Computed values

Experimentally, unstrained ZnAl2O4 (gahnite, Fd-3m) has a bulk modulus of 209 GPa (single crystal, adiabatic, natural crystal, ultrasonic). DFT-PBE gives ZnAl2O4 (Fd-3m) (on the lattice of ZnGa2O4) a K0 of 118 GPa. SevenNet-0 (machine-learned potential) gives CSi9 (I-4) a K0 of 92 GPa. Measurements on YH2 (Fm-3m) find a bulk modulus of 86.4 GPa. DFT (r2SCAN) gives δ-YH2 (Fm-3m) a K0 of 85 GPa. DFT-PBEsol gives In₅AlN₆ (P31m) a K0 of 146 GPa.